At the r2SCAN+rVV10 level, B2Eu3Pt13 (space group #191) shows an elongation of the equilibrium shape of 1.06, a flatness of the equilibrium shape of 1, a mean surface energy of the equilibrium shape of 1.914 J/m², a formation energy of a 5 nm particle of -0.452 eV per atom and a sphericity of the equilibrium shape of 0.97.

At the r2SCAN+rVV10 level, Co4FeMn3 (space group #123) shows an elongation of the equilibrium shape of 1, a flatness of the equilibrium shape of 1.013, a mean surface energy of the equilibrium shape of 2.87 J/m², a formation energy of a 5 nm particle of 0.084 eV per atom and a sphericity of the equilibrium shape of 0.98.